DFT results

Formula  Space group  Case  Functional  Surface formation energy [J/m^2]
Ba3SrTa2O9  P63/m  (0001) surface  DFT (r2SCAN)  0.87
(101) CuAl2-type FeGe₂ surface  -  -  DFT (r2SCAN)  1.04